Calculations on a (001)-oriented Ti3W surface (Cmcm, #63) (8.8 Å film) with HSE12s yield an electron work function of 4.30 eV. With HSE12s, we obtain for a (10-10)-oriented TiTa2Mo6 surface (P-31m, #162) (13.3 Å film) an electron work function of 4.62 eV.